DFT results

Within HSEsol+SOC, Mg2BeSe3 (Cc) is found to have an electron effective mass of 0.38 electron masses.
Within rMS-RPBEl, ZnCd3Te4 (No. 160) is found to have an electron effective mass of 0.08 electron masses.